[r2SCAN+SOC] tetragonal ZnLiBa₄ in P4/mmm: cell volume per atom = 47.1 Å³ per atom
[DFT-r2SCAN] orthorhombic GaCuPt₂ in Fmmm: cell volume per atom = 13.9 Å³ per atom